DFT results

[r²SCAN+rVV10 shifted to the HSE06 gap] orthorhombic MoCuTeO6 in P21212: refractive index at 589 nm (along a) = 2.19, refractive index at 589 nm (along b) = 2.25, refractive index at 589 nm (along c) = 2.08
[r2SCAN meta-GGA] orthorhombic LaYGa3 intermetallic in Cmcm: mean Bader basin volume (La) = 23.9 Å³, mean Bader basin volume (Y) = 18.3 Å³, mean Bader basin volume (Ga) = 25.9 Å³
[r2SCAN meta-GGA] tetragonal La4YAg5 intermetallic in P4/mmm: colour CIELAB (L*) = 75, colour CIELAB (a*) = -2, colour CIELAB (b*) = 2, colour CIELAB (C*) = 3
[r2SCAN meta-GGA] tetragonal BaMg4Au4 intermetallic in P42/nmc: electrons per atom (filled shells, Ba 5p) = 6.0, band centre from the Fermi level (filled shells, Ba 5p) = -14.17 eV, electrons per atom (filled shells, Au 5d) = 9.8, band centre from the Fermi level (filled shells, Au 5d) = -4.86 eV
[r²SCAN+U] orthorhombic cesium lithium tungsten fluoride (Cs2LiWF6) in Pmmn: mean Bader charge (Cs) = 0.92 e, mean Bader charge (Li) = 0.93 e, mean Bader charge (W) = 2.18 e, mean Bader charge (F) = -0.82 e
[r2SCAN meta-GGA] tetragonal strontium palladium tin germanide (SrPdSnGe2) in I4mm: mean Bader basin volume (Sr) = 19.6 Å³, mean Bader basin volume (Pd) = 22.6 Å³, mean Bader basin volume (Sn) = 26.9 Å³, mean Bader basin volume (Ge) = 22.1 Å³
[r2SCAN meta-GGA] tetragonal Cu3AsO4 in I-42m: states at the Fermi level per eV per atom of its element (Cu 3d) = 0.53, states at the Fermi level per eV per atom of its element (As 4s) = 0.005, states at the Fermi level per eV per atom of its element (As 4p) = 0.009, states at the Fermi level per eV per atom of its element (O 2p) = 0.085
[r²SCAN+rVV10] C8H6Br2HgN4 in P21/c: nearest neighbours (C–H) = 1.08 Å, nearest neighbours (C–N) = 1.33 Å, nearest neighbours (Hg–Br) = 2.54 Å
[r2SCAN meta-GGA] hexagonal CaLi2: permittivity at 633 nm (ε1) = -9.7, permittivity at 633 nm (ε2) = 1.6
[r2SCAN meta-GGA] rhombohedral plutonium rhodium silicide (Pu2Rh3Si) in R-3m: field gradient Vzz (Rh) = 8.60 ×10²¹ V/m², field gradient's asymmetry (Rh) = 0.94, field gradient Vzz (Si) = -2.24 ×10²¹ V/m², field gradient's asymmetry (Si) = 0.30
[r²SCAN+rVV10] monoclinic C8H6BrNS2 in P21: elastic constant (C11) = 19.3 GPa, elastic constant (C12) = 7.4 GPa, elastic constant (C13) = 12.2 GPa, elastic constant (C22) = 17.4 GPa, elastic constant (C23) = 5.6 GPa, elastic constant (C33) = 33.1 GPa
[r2SCAN meta-GGA] rhombohedral La2YRh9 intermetallic in R-3m: absorption of a small sphere in water (400 to 700 nm) = 12 μm²/μm³, absorption of a small sphere in water (700 to 1350 nm) = 3.4 μm²/μm³
[r2SCAN meta-GGA] orthorhombic Sr2Ag3Zn intermetallic in Fmmm: reflectance (450 nm) = 67 %, reflectance (550 nm) = 67 %, reflectance (633 nm) = 63 %, reflectance (650 nm) = 63 %
[r2SCAN meta-GGA] tetragonal W2Ga5 intermetallic in P4/mbm: interband ε2 (0.5 eV) = 76, interband ε2 (0.75 eV) = 49, interband ε2 (1 eV) = 38, interband ε2 (1.25 eV) = 32, interband ε2 (1.5 eV) = 26, interband ε2 (2 eV) = 24
[r²SCAN+rVV10] monoclinic cesium mercury uranium telluride (Cs2Hg2UTe4) in P2/m: volume = 38.8 Å³/atom
[r²SCAN+rVV10] monoclinic thallium neodymium terbium sulfide (Tl2NdTbS4) in P2/m: nearest neighbours (Tb–S) = 2.76 Å, nearest neighbours (Nd–S) = 2.83 Å, nearest neighbours (Tl–S) = 3.19 Å
[r2SCAN meta-GGA] orthorhombic Fe2SrAsN in Cmcm: quadrupole coupling size (N) = 0.470 MHz, highest NQR line (N) = 0.360 MHz
[r²SCAN+rVV10] cubic CaNi4Bi12 intermetallic in Im-3: interband ε2 (3 eV) = 19, interband ε2 (5 eV) = 5.3
[r2SCAN meta-GGA] triclinic lanthanum copper manganese sulfide (La4Cu6MnS10) in P-1: hole mass (at 10° from [111]) = 1.1 m_e, hole mass (at 24° from [1−10]) = 2.1 m_e, hole mass (at 15° from [11−1]) = 3.0 m_e
[r2SCAN meta-GGA] monoclinic barium lanthanum neptunium oxide (Ba3LaNp2O9) in Cm: electron mass (along b) = 23 m_e
[r2SCAN meta-GGA] Na6AgBr8 in Fm-3m: mean spins with what they induce (Ag) = 1 μB
[r2SCAN meta-GGA] tetragonal calcium gallium germanide (Ca5GaGe2) in I4/mcm: elastic constant (C11) = 79.3 GPa, elastic constant (C12) = 24.4 GPa, elastic constant (C13) = 20.5 GPa, elastic constant (C33) = 55.5 GPa, elastic constant (C44) = 21.4 GPa, elastic constant (C66) = 40.9 GPa
[r2SCAN meta-GGA] TiNi2Ru in P4/mmm: electrons per atom (filled shells, Ti 3d) = 2.9, band centre from the Fermi level (filled shells, Ti 3d) = -2.50 eV, electrons per atom (filled shells, Ni 3d) = 8.8, band centre from the Fermi level (filled shells, Ni 3d) = -2.17 eV, electrons per atom (filled shells, Ru 4d) = 7.5, band centre from the Fermi level (filled shells, Ru 4d) = -2.72 eV
[r2SCAN meta-GGA] monoclinic copper zinc phosphide (CuZnP) in C2: interband ε2 (0.5 eV) = 0.01, interband ε2 (0.75 eV) = 0.02, interband ε2 (1 eV) = 0.44, interband ε2 (1.25 eV) = 1.4, interband ε2 (1.5 eV) = 4.5, interband ε2 (2 eV) = 12
[r2SCAN meta-GGA] Sr2ScRuO6 in Fm-3m: net magnetic moment = 0.00 μB/atom
[r²SCAN+rVV10] tetragonal Tl9AmPo6 in I4/m: calculated band gap = 0.00 eV
[r2SCAN meta-GGA] monoclinic FrAsBrF3 in C2/m: electron density of states mass = 4.1 m_e, effective density of conduction states at 300 K = 2.1e+20 per cm³, distance to the next conduction band = 0.02 eV, hole mass = 2.8 m_e, hole density of states mass = 6.4 m_e, effective density of valence states at 300 K = 4e+20 per cm³
[r²SCAN+rVV10] triclinic C8H8N18O8 in P-1: hole mass (at 12° from b) = 3.0 m_e, hole mass (at 3° from a) = 5.6 m_e
[r2SCAN meta-GGA] orthorhombic yttrium gallium nitride (Y7Ga3N2) in Cmmm: electrons per atom (filled shells, Y 4d) = 1.9, band centre from the Fermi level (filled shells, Y 4d) = -2.19 eV, electrons per atom (filled shells, Ga 4s) = 1.2, band centre from the Fermi level (filled shells, Ga 4s) = -6.14 eV, electrons per atom (filled shells, Ga 4p) = 2.5, band centre from the Fermi level (filled shells, Ga 4p) = -1.61 eV
[r2SCAN meta-GGA] monoclinic Yb4SrSi5O17 in P21/m: electrons per atom (filled shells, Yb 5d) = 1.1, band centre from the valence band top (filled shells, Yb 5d) = -3.27 eV, electrons per atom (filled shells, Yb 4f) = 13, band centre from the valence band top (filled shells, Yb 4f) = -1.29 eV, electrons per atom (filled shells, Si 3p) = 0.9, band centre from the valence band top (filled shells, Si 3p) = -4.43 eV
[r2SCAN meta-GGA] tetragonal palladium gold phosphide (Pd5AuP) in P4/mmm (remark: metallic, and in good metals electrons carry most of the heat): bulk over shear modulus = 3.45, longitudinal sound speed = 4.53 km/s, transverse sound speed = 2.07 km/s, mean sound speed = 2.33 km/s, Debye temperature = 279 K, minimum lattice thermal conductivity = 0.78 W/(m K)
[r2SCAN meta-GGA] orthorhombic lanthanum gallium silicide (La3Ga3Si2) in Cmcm: electrons per atom (filled shells, La 5d) = 2.2, band centre from the Fermi level (filled shells, La 5d) = -2.00 eV, electrons per atom (filled shells, La 4f) = 0.1, band centre from the Fermi level (filled shells, La 4f) = -1.75 eV, electrons per atom (filled shells, Ga 4s) = 1.1, band centre from the Fermi level (filled shells, Ga 4s) = -6.81 eV